Task: estimate the LAK on r2SCAN geometries result for an O atom (bonded to 1 Ga and 2 Zn; 2.88 Å from the defect) at an O vacancy (charge 0; the missing O was bonded to 1 Ga and 2 Zn; nearest metals Zn at 1.7 Å, Ga at 1.9 Å, Zn at 2.5 Å, Zn at 3.3 Å and Ga at 3.8 Å) in low-density amorphous InGaZnO4 (5.53 g/cm³) (remark: such values missed their lab check; a learned potential made the glass; it may ionize in a larger cell).
Answer: quadrupole coupling C_Q of ¹⁷O 4.23 MHz